Simulation summary

crystal; symmetry; functional; mean interband ε″ (800–2500 nm)
orthorhombic SrPt₃P; Cmcm, #63; r²SCAN; 23
monoclinic Sc₂WRuC₃; Cm, #8; r²SCAN; 33
rhombohedral InZr₄Te₈; R3̄m, #166; r2SCAN+rVV10; 13
tetragonal Pd₉InBi₂; P4/mmm, #123; r²SCAN; 42